Q: What does r²SCAN+rVV10 give for a single Co adatom on Al(111) with Cu in a quarter of its top layer (remark: this method missed its lab check on metal adatoms; a lower site may have been missed; functionals disagree on its spin; the added element's arrangement is assumed; one such structure, met by chance)?
A: The adsorption energy vs. the gas-phase atom in the incorporated or restructured geometry is -4.938 eV.

Task: estimate the r²SCAN+rVV10 result for an individual Ir adatom on Au(111) at +3% (tensile) in-plane biaxial strain (remark: this method missed its lab check on metal adatoms; functionals disagree on its spin; one such structure, met by chance).
Answer: adsorption energy vs. the gas-phase atom in the incorporated or restructured geometry -5.265 eV

Q: What does r²SCAN+rVV10 give for a single Ta adatom at an A step (with a square microfacet) of Cu(111) (remark: this method missed its lab check on metal adatoms; functionals disagree on its spin; one such structure, met by chance)?
A: The adsorption energy vs. the gas-phase atom in the incorporated or restructured geometry is -6.241 eV.